PBEsol ΔSCF on r²SCAN+rVV10 geometries gives a surface Ta atom (bonded to 5 N, and to F of the adsorbate; 0.7 Å below the adsorbate-free surface's top heavy atom; one of 3 alike) beside reacted MoF6 (split into F5Mo (on N and Ta) and F (on Ta)) on bare cubic TaN(100), distorted (coverage 0.65 per nm²) (remark: its lab check passed, but had no case like this; the thin slab distorts; the surface is metastable, as it has a lower form; the slab is probably too thin, so it may be 0.4 eV off; other products may be lower) a core-level Ta 4f7/2 binding-energy shift (relative to the substrate's own line) of 0.04 eV.
RPBE//rev-vdW-DF2 predicts that the reaction NH3* → NH2* + H* on Hf/N-terminated HfN(100) (remark: the program warned about an electronic state) has an activation barrier from the adsorbed reactant of 1.06 eV and an energy of the transition state relative to the gas-phase reactant of 0.48 eV.
r²SCAN+rVV10 gives a C atom (in C7H19HfN2O; bonded to 3 H and N; 3.1 Å above the adsorbate-free surface's top heavy atom) of the adsorbed product of the step O-Hf(NEtMe)3* + MeOH → O-Hf(NEtMe)2(OMe)* + HNEtMe (earlier: Hf(NEtMe)4 binds at O-H and loses NEtMe as HNEtMe) on α-cristobalite SiO2(101) with 4.9 single silanols per nm² (coverage 0.61 per nm²) (remark: the product may have lower forms) a bond length C-H of 1.10 Å and a bond length C-N of 1.45 Å.
LAK on r²SCAN geometries predicts that a Zn atom (bonded to 4 O; 2.05 Å from the defect) at an O vacancy holding one H (charge -1; as H on metal; the missing O was bonded to 2 Ga and 2 Zn; nearest metals Ga at 1.3 Å, Zn at 1.8 Å, Zn at 2.0 Å, Zn at 3.1 Å and Ga at 3.6 Å) in amorphous multicomponent oxide with In, Ga and Zn cations in a mole ratio of 1:3:6 (remark: such values missed their lab check; a learned potential made the glass; metals trap two of the electrons, and in HSE06 such forms are almost never as stable as charge +1; includes a lasting rearrangement of the glass; the sign means little, as η is near 1) has a quadrupole coupling C_Q of ⁶⁷Zn of 19.8 MHz.
rev-vdW-DF2 gives the reaction SiCH3* → CH3* + Si* on Co/Si-terminated CoSi(100) precovered with 7.7 O per nm² (surface cell area 1.17 nm²) (remark: this method missed its lab check on clean surfaces' barriers; the layer has a lower arrangement that the search missed; the surface itself rearranges; counts from the reactant's rearranged layer) an energy of the transition state less that on the clean surface, both relative to the gas of 0.23 eV.
r²SCAN on r²SCAN+rVV10 geometries predicts that the reaction Si-CH3 + HF → Si-F + CH4 of one molecule with one Si-CH3 bond in hydrogenated amorphous silicon carbide (SiC:H) with 42% H (modelled as Si40C44H60) (at one 1.89 Å bond picked for a low product, with the attacked Si bonded to 4 C, and the leaving C to 3 H and 1 Si at angles of 104°, 109° and 122° to the bond) (remark: not checked against measurements; the glass is a bond-switching model) has an energy of the molecule beside the bond before it reacts (relative to the free gas and the empty glass) of -0.31 eV.
r2SCAN gives an In atom (bonded to 6 O; 2.54 Å from the defect) at interstitial H (charge +1; as a hydroxyl; nearest metals Ga at 2.5 Å, In at 2.5 Å, In at 2.6 Å, Ga at 2.7 Å and In at 2.8 Å) in amorphous multicomponent oxide with In, Ga and Zn cations in a mole ratio of 4:2:3 (remark: not checked against measurements; a learned potential made the glass; without the cell's charged background, about 0.2 eV higher per unit of positive charge; with the core hole its sign may differ) an initial-state In 1s binding-energy shift (relative to its element's mean in the defect-free film) of 0.22 eV and an initial-state In 1s binding-energy shift (relative to the same atom without the defect) of 0.22 eV.
LDA predicts that orthorhombic Pca2₁ HfO2 ((101) film at +1% in-plane biaxial strain, single-domain switching via the tetragonal structure) (remark: the same calculation in r2SCAN+rVV10 missed its lab check; real films switch at far lower fields) has an intrinsic coercive field from the path's steepest slope (forward) of 18.6 MV/cm and an intrinsic coercive field from the path's steepest slope (backward) of 18.4 MV/cm.
BEEF-vdW on rev-vdW-DF2 geometries gives an ordered monolayer of the thiol C12H26S (R-SH → RS* + ½ H2, R = dodecyl) on clean Rh(111) single-crystal surface (coverage 4.6 molecules nm⁻², 2 per surface cell) (remark: this kind of calculation missed its lab check; such changes were mostly too negative) a change in work function on coating of -1.54 eV.
r2SCAN predicts that a single N-for-O substitution in an amorphous oxide with cation composition In:Ga:Zn = 2:1:1 (O site, d(O–Zn) = 1.92, 2.02 Å and d(O–In) = 2.09, 2.15 Å in the defect-free cell, E_F = E_CBM, chemical potentials from ½N2 and ½O2) (remark: a learned potential made the glass; not checked against measurements, and a related check on crystals missed; a single hole may be bound too weakly; one site in one model) has a formation energy (charge 0) of 4.56 eV.
HSE06 predicts that ordinary In–O bond in the vicinity of the interface of amorphous HfO2 on amorphous In2O3 (0.5 Å into the amorphous In2O3 from interface 1, total charge 0, reaction: among the atoms of In-O + H2, a step that breaks In-O, In-O, In-O, In-O, In-O, In-O and H-H and forms In-O, In-O, In-O, In-H, In-H, In-O, In-O, In-O and O-H) (remark: one path at one site in one model; a more direct path may be much lower; may include a change elsewhere in the stack; not checked against measurements) has an energy of the transition state relative to the neutral site alone and H2 in the gas of 2.01 eV.
r2SCAN predicts that a Ga atom (with a share of the trapped electrons; neighbours O at 1.90, 1.90 and 1.91 Å; nearest metal Zn at 2.49 Å; 1.42 Å from the defect) at an O vacancy (charge 0; the missing O was bonded to 2 Ga and 2 Zn; nearest metals Ga at 1.4 Å, Zn at 1.6 Å, Zn at 2.3 Å, Ga at 2.4 Å and Zn at 3.5 Å) in glassy InGaZnO4 (remark: such values missed their lab check; a learned potential made the glass) has a quadrupole coupling C_Q of ⁷¹Ga of -15.6 MHz and a field-gradient asymmetry η of 0.78.
transition-state theory on RPBE//r²SCAN+rVV10 gives the reaction SnH4(g) → SnH3* + H* (dissociative adsorption) at two neighbouring atoms of a step's edge (bare Si and bare Si) on Si(001)-(2×1):H surface with SB steps of the nonrebonded type, bare only at the reaction site (4.73 nm² surface cell) (remark: r2SCAN+rVV10 missed its lab check on barriers; a barrierless path may exist; a spin crossing wasn't calculated; its electronic state is in doubt) a log10 of the rate of crossing the barrier in s⁻¹ (from the gas at 1 Torr, per free site, 400 °C) of 0.9, a log10 of the rate of crossing the barrier in s⁻¹ (from the gas at 1 Torr, per free site, 600 °C) of 1.5, a log10 of the rate of crossing the barrier in s⁻¹ (from the gas at 1 Torr, per free site, 800 °C) of 1.9 and a log10 of the rate of crossing the barrier in s⁻¹ (from the gas at 1 Torr, per free site, 1000 °C) of 2.2.
PBE0-D3(BJ) predicts that the gas-phase reaction YCp3 → YCp2 + Cp (remark: not checked against measurements) has a bond dissociation enthalpy at 298 K of 388.2 kJ/mol and a reaction entropy at 298 K and 1 bar of 227 J/(mol K).
PBEsol with a finer k-mesh on r²SCAN+rVV10 geometries gives a short-circuited metal-insulator-metal stack (metal: V(001), insulator: wurtzite Al0.67Sc0.33N(0001)) (8 cation planes thick, ordered alloy with zigzag chains of the rarer cation, bcc V strained to fit the film, single domain) (remark: the same calculation in HSE06 missed its lab check; the electrode is strained by up to 5.4%; an interface reacted; a band edge is near the Fermi level in r2SCAN+rVV10, so carriers may spill into the film) an electron barrier (interface that the polarization points away from) of 0.82 eV, an electron barrier (interface that the polarization points toward) of 0.09 eV, a hole barrier (interface that the polarization points away from) of 1.81 eV and a hole barrier (interface that the polarization points toward) of 2.53 eV.
r2SCAN predicts that Al3Ta (space group #139) (D022 structure, in tension along [110], other stresses relaxed) has a true tensile stress (at 1% tensile strain) of 3.09 GPa, a true tensile stress (at 2.5% tensile strain) of 7.20 GPa, a true tensile stress (at 5% tensile strain) of 12.9 GPa, a true tensile stress (at 7.5% tensile strain) of 17.3 GPa, a true tensile stress (at 10% tensile strain) of 20.7 GPa and a true tensile stress (at 12.5% tensile strain) of 23.1 GPa.
HSE06 on r²SCAN geometries predicts that a Ga atom (neighbours O at 1.90, 1.92, 1.95 and 1.98 Å; H at 1.57 Å; nearest metal Ga at 2.83 Å; 1.57 Å from the defect) at interstitial H (charge -1; as H on metal; nearest metals Ga at 1.6 Å, Ga at 2.3 Å, Ga at 2.6 Å, Ga at 2.7 Å and Ga at 3.1 Å) in glassy Ga2O3 (remark: such values missed their lab check; a learned potential made the glass; usually not the lowest form at this charge; includes a lasting rearrangement of the glass) has a quadrupole coupling C_Q of ⁷¹Ga of -26.5 MHz and a field-gradient asymmetry η of 0.72.
PBEsol gives O-doped zinc-blende Al0.75Sc0.25N with 12.5% anion substitution and compensating cation vacancies on 4.17% of cation sites (stress-free, Al34Sc12N42O6 SQS supercell, one configuration) (remark: not checked against measurements) a lattice constant a of 4.492 Å.
r²SCAN+rVV10 predicts that a surface Cu atom (bonded to 9 Cu, and to Sb of the adsorbate; level with the adsorbate-free surface's top heavy atom; one of 3 alike) beside reacted SbCl3 (split into Sb (on Cu) and 3 × Cl (on Cu)) on uncovered (111) face of copper (surface coverage 1.14 nm⁻²) (remark: other products may be lower) has a shortest bond length Cu-Cu of 2.44 Å, a longest bond length Cu-Cu of 2.62 Å and a bond length Cu-Sb (to the adsorbate) of 2.51 Å.
ωB97M-V//ωB97X-D3(BJ) gives the gas-phase dissociation FeF(CO)⁺ → Fe(CO) + F⁺ (remark: not checked against measurements; a ground state's spin is unsure) a dissociation energy at 0 K of 15.43 eV.
r²SCAN+rVV10//rev-vdW-DF2 predicts that the step with initial state cyclo[C(C(C)(CH3))CHCC(C)CHCH]* and final state cyclo[C(C(C)(CH2))CHCC(C)CHCH]* + H* on Ru (10-11) (remark: not checked against measurements) has a reaction energy (each species adsorbed separately) of -0.06 eV.
LAK on r²SCAN geometries gives a Zn atom (neighbours O at 1.90, 1.92, 2.00 and 2.06 Å; nearest metal Zn at 2.76 Å; 4.83 Å from the defect) at an O vacancy (charge +1; the missing O was bonded to 1 In, 1 Ga and 2 Zn; nearest metals In at 1.8 Å, Zn at 2.4 Å, Zn at 2.4 Å, Ga at 2.7 Å and Zn at 3.4 Å) in amorphous multicomponent oxide with In, Ga and Zn cations in a mole ratio of 1:1:2 (remark: a learned potential made the glass; this form is never the stable one in HSE06) a net s spin on the atom (in its PAW sphere) of 0.002 electrons, a net p spin on the atom (in its PAW sphere) of 0.002 electrons and a net d spin on the atom (in its PAW sphere) of 0.002 electrons.
RPBE + a Boltzmann size-effect model gives Cd3In (space group Pm-3m) (averaged over orientations, single crystal with fully diffuse surfaces) (remark: not checked against measurements; its bulk resistivity comes from a calculation that missed its lab check; the lattice has imaginary phonons at 295 K in one or more functionals) a thin-film resistivity at 295 K (5 nm thick) of 23.3 μΩ cm, a thin-film resistivity at 295 K (10 nm thick) of 18.7 μΩ cm, a thin-film resistivity at 295 K (20 nm thick) of 16.3 μΩ cm and a thin-film resistivity at 295 K (50 nm thick) of 15.0 μΩ cm.
HSE06 at r²SCAN's lattice predicts that C on Si's site next to P on Si's site in beta-Si3N4 (space group P63/m) (charge -3, C1 symmetry, local vibrational mode: the 3rd highest of 5 found about its light atoms, in a phonon gap) (remark: its lab check passed, but had no case like this; the defect has a further local mode, which wasn't calculated; further local modes may be missing) has a harmonic wavenumber of 826 cm-1.
PBEsol gives polar orthorhombic (Pca21) ZrO2 with Ce on 18.8% of the cation sites (stress-free, one quasi-random Zr26Ce6O64 cell, uniform polarization reversal with the polar and spacer layers swapping roles) (remark: the same calculation in r2SCAN+rVV10 missed its lab check; real films switch at far lower fields) an intrinsic coercive field from the path's steepest slope (forward) of 5.2 MV/cm and an intrinsic coercive field from the path's steepest slope (backward) of 4.6 MV/cm.
HSE06 predicts that a Si dangling bond (backed by two Si and one O) near the interface of HfO2/SiO2 on Si(001) (0.6 Å into the Si from interface 1, the upper (001) face of Si against SiO2, total charge 0, reaction: Si-H → H in one of that atom's back bonds) (remark: one path at one site in one model; the end is hardly a minimum; this method missed its lab check) has a reverse barrier of 0.01 eV and a reaction energy (final less initial state) of 2.18 eV.
a collision-limit estimate on ωB97M-V//PBE0-D3(BJ) with Lindemann falloff predicts that the gas-phase reaction Al(Me-amd)Cl2 → AlCl2 + Me-amd (Me-amd: N,N'-dimethylacetamidinate) (remark: not checked against measurements) has a log10 of an upper bound on the rate constant in s⁻¹ (300 °C, in 100 Pa of N2) of -27.7.
harmonic transition-state theory on r²SCAN+rVV10//rev-vdW-DF2 gives the reaction CHNC* → CH* + CN* on Mo(111) (remark: the same calculation in rev-vdW-DF2 missed its lab check on barriers) a log10 of the forward rate constant in s⁻¹ (200 °C) of 6.9, a log10 of the forward rate constant in s⁻¹ (300 °C) of 8.0, a log10 of the forward rate constant in s⁻¹ (400 °C) of 8.8 and a log10 of the backward rate constant in s⁻¹ (300 °C, per site at unit coverages) of -2.4.
transition-state theory on optB88-vdW//r²SCAN+rVV10 predicts that the reaction O-H* + MoCl5 → O-MoCl4* + HCl at a full inhibitor layer of CF3C2H4SH (bound by CF3C2H4SH + OH* → C3H4SF3* + H2O; 2.7 per nm²), less one molecule per cell, on amorphous Al2O3 with 7.2×10¹⁴ OH/cm² (lateral cell area 1.11 nm², under 10 Pa of gas) (remark: not checked against measurements; an unconfirmed saddle; one patch of a glass that a learned potential made; the slab has a lower form; with estimated vibrations) has a log10 of the net rate per site in s⁻¹, ignoring competing reactions (250 °C) of -1.9, a log10 of the net rate per site in s⁻¹, ignoring competing reactions (400 °C) of 0.6 and a log10 of the net rate per site in s⁻¹, ignoring competing reactions (550 °C) of 0.1.
PBEsol on HSE06 geometries gives the (Cl_C + H_i) complex in 4H-SiC (4H polytype, charge +1, spin 1/2, on the quasi-cubic site of C, about C1 symmetry, nucleus: Cl with 4 Si at 2.21 to 2.51 Å, part of the defect, 2.51 Å from the atom with the most spin) (remark: the isotropic part lacks core polarization; in a test radical the isotropic part was over 25% off the all-electron value) an isotropic ³⁵Cl hyperfine coupling a of 83.8 MHz and an axial ³⁵Cl hyperfine coupling b (A∥ = a + 2b) of 1.90 MHz.
r²SCAN on r²SCAN+rVV10 geometries predicts that a freestanding Hf0.5Zr0.5O2 membrane with (101) faces and 6 cation layers, derived from the tetragonal P42/nmc polymorph (indexed on a 3.6 × 3.6 × 5.2 Å cell, Hf and Zr in alternate planes, bare, doped with 1 Ti for Hf per 45 Å² cell, dopants in the outermost cation layer) (remark: the same calculation in r2SCAN+rVV10 missed its lab check; the doped film is only metastable) has a segregation energy from the film's middle (negative if favorable) of -0.065 eV per Ti.
ωB97M-V/C-PCM//B3LYP-D4 predicts that the aqueous cleavage of the Hf-O bond of Hf(OH)3-OY(OH)2(H2O) (a cluster model of doped or mixed HfO2) by F⁻ (1 M etchant, 3 more waters treated explicitly, bond from the metal to the incoming group forms first) (remark: this method missed its lab check; the metal has fewer neighbors than in many solids, so may react far more easily than its film; the metal may hold too few waters; ωB97M-V's barriers on metals are below measured ones; forms with a further bridge, which can be much lower, were left out) has a Gibbs energy barrier at 25 °C (largest rise from the reactants or any minimum reached first) of 65.6 kJ/mol and a log10 of the Eyring rate per bond in s⁻¹ (25 °C, 1 mol/L of etchant) of 1.3.